| Compound | Case | Theory | Minimum Co-Al distance [Å] | Minimum Co-Ni distance [Å] | Bader charge on the cobalt solute [e] | Expansion normal to the boundary relative to the clean boundary [Å] |
|---|---|---|---|---|---|---|
| substitutional Co on Ni sites at the Σ3 (111)[1-10] STGB in CsCl-structured NiAl | 1.76 solute atoms/nm² | r²SCAN | 2.48 | 2.75 | -1.68 | 0.00 |